First-principles data

r²SCAN predicts that FeIn₃ [P4₂/mnm] (remark: doubtful: a missing or small moment may come from starting with too little spin, or none) has a formation energy of 0.14 eV atom⁻¹. RPA@PBEsol predicts that RuIrCuZn [F-43m] (remark: doubtful: it includes the strain energy of another functional's geometry) has a formation energy of 0.14 eV atom⁻¹. LDA predicts that BaCaMnO₄ [Fmm2] (remark: doubtful: it includes the strain energy of another functional's geometry) has a formation energy of -2.93 eV atom⁻¹. PBEsol predicts that Hg₂Zn₂SeTe₃ [P3m1] has a formation energy of -0.29 eV atom⁻¹. r²SCAN predicts that KGaSiS₄ [I4̄] (I-4 order with 33% unlike pairs) has a formation energy of -0.96 eV atom⁻¹. WC predicts that NiAgGa₄ [P4/mmm] (remark: doubtful: it includes the strain energy of another functional's geometry) has a formation energy of -0.14 eV atom⁻¹. PBEsol predicts that BaSrPt2Sn6 [Amm2] has a formation energy of -0.69 eV atom⁻¹. r²SCAN predicts that Ni₉AuSi₂ [P4/mmm] has a formation energy of -0.23 eV atom⁻¹. TM gives Ca2CdO3 [Immm] a formation energy of -2.44 eV atom⁻¹. SevenNet-0 (machine-learned potential) predicts that Zr6CSn [R-3] has a formation energy of -0.40 eV atom⁻¹. HSE06 gives MnZn₂Al₆ [P6̄2c] (remark: doubtful: it includes the strain energy of another functional's geometry) a formation energy of 0.05 eV atom⁻¹. PBEsol gives La₅Cu₄Al [P4/mmm] a formation energy of -0.13 eV atom⁻¹. HSE06 gives CuZrP₂ [P4/nmm] (remark: doubtful: it includes the strain energy of another functional's geometry) a formation energy of -0.88 eV atom⁻¹. OFR2 gives B5N2PAs2 [R3m] (remark: doubtful: it includes the strain energy of another functional's geometry) a formation energy of -0.10 eV atom⁻¹. RPA@r2SCAN predicts that TiRh₂B₄ [Immm] (remark: doubtful: it includes the strain energy of another functional's geometry) has a formation energy of -0.59 eV atom⁻¹. rev-vdW-DF2 gives In₂STe₂ [P2/m] a formation energy of -0.34 eV atom⁻¹. PBEsol gives TaV₃Co₄Ge₄ [Cm] a formation energy of -0.40 eV atom⁻¹. MS1 gives NbIr₂Al [Fm3̄m] a formation energy of -0.55 eV atom⁻¹. MACE-MPA-0 (machine-learned potential) predicts that Cd5Cu [P4/mmm] has a formation energy of 0.03 eV atom⁻¹. MACE-MPA-0 (machine-learned potential) predicts that VSi₄C₅ [R3m] has a formation energy of -0.17 eV atom⁻¹. PBEsol gives Cs₂MgPb [Cmcm] a formation energy of -0.15 eV atom⁻¹. r2SCAN+SOC predicts that CuBiTe [C2/c] (remark: doubtful: it includes the strain energy of another functional's geometry) has a formation energy of 0.01 eV atom⁻¹. r²SCAN predicts that GaSeS [Pmna] has a formation energy of -0.57 eV atom⁻¹. MACE-MPA-0 (machine-learned potential) predicts that VNiGe [P4/nmm] has a formation energy of -0.31 eV atom⁻¹.